Computed values

| Crystal | Space group | Case | Theory | Distance from the C atom to its nearest neighbour, S (charge +2) [Å] | Displacement of the C atom from the lattice site (charge +2) [Å] | Distance from the C atom to its nearest neighbour, S (charge +1) [Å] | Displacement of the C atom from the lattice site (charge +1) [Å] | Distance from the C atom to its nearest neighbour, S (charge -1) [Å] | Displacement of the C atom from the lattice site (charge -1) [Å] |
|---|---|---|---|---|---|---|---|---|---|
| zinc-blende ZnS | F-43m | C on Zn's site | DD-RSH-CAM | 1.72 | 0.65 | 1.78 | 0.60 | 1.73 | 1.65 |